Computed values

formula & case & functional & remark & result \\
\hline
clean (100)-oriented TiN surface & surface Ti atom (bonded to 5 N, and to O of the adsorbate; 0.1 Å below the adsorbate-free surface's top heavy atom; one of 2 alike) beside intact adsorbed CF3COOH, coverage 0.86 per nm² & RPBE ΔSCF on r²SCAN+rVV10 geometries & its lab check passed, but had no case like this; at best metastable, as a reacted form is lower & core-level Ti 2p3/2 binding-energy shift (relative to the substrate's own line) 0.04 eV \\
clean C54-TiSi2(001) & surface Ti atom (bonded to H and 8 Si, and to Si of the adsorbate; 0.1 Å below the adsorbate-free surface's top heavy atom; one of 2 alike) beside reacted Si2H6 (split into 2 × SiH3 (on Si and Ti)), coverage 0.64 per nm² & r²SCAN ΔSCF on r²SCAN+rVV10 geometries & its lab check passed, but had no case like this; the thin slab distorts; the surface is metastable, as it has a lower form; other products may be lower & core-level Ti 2p3/2 binding-energy shift (relative to the substrate's own line) 0.28 eV; initial-state part of the Ti 2p3/2 shift (relative to the substrate's own line) 0.51 eV; final-state (screening) part of the Ti 2p3/2 shift (relative to the substrate's own line) -0.23 eV \\